According to r2SCAN+rVV10, PbAl(OH)₂F₃ (space group P1̄, triclinic) has an elastic constant C24 of 0.1 GPa, an elastic constant C25 of 1.6 GPa, an elastic constant C26 of 10.4 GPa, an elastic constant C34 of 1.3 GPa, an elastic constant C35 of 9.7 GPa and an elastic constant C36 of 4.8 GPa.